Simulation summary

- α-quartz silicon(IV) oxide, Sn-S pair (Sn_Si–S_O), net magnetization 1 μB (q = +1), 0 μB (q = 0): HSE06 (remark: such values missed their lab check) structural relaxation energy of the q = +1 state from the atomic positions of the q = 0 state 1.03 eV, mean number of phonons emitted (Huang–Rhys factor) on relaxing in charge state +1 from the charge 0 geometry 42, energy of the effective phonon mode at charge +1, 1D configuration coordinate for the +1/0 transition 18 meV, structural relaxation energy of the q = 0 state from the atomic positions of the q = +1 state 1.20 eV, mean number of phonons emitted (Huang–Rhys factor) on relaxing in charge state 0 from the charge +1 geometry 43, energy of the effective phonon mode at charge 0, 1D configuration coordinate for the +1/0 transition 22 meV
- Ni in place of one Si atom 2.6 Å below the Si/Ti-terminated Ti5Si3(0001) surface: rev-vdW-DF2 (remark: this method missed its lab check on pure metals) Ni-for-Si replacement energy (reference states: ferromagnetic solid for Ni, elemental solid for Si) 1.29 eV, segregation energy relative to the equivalent site 5.1 Å below the surface (negative if this site is favored) -0.30 eV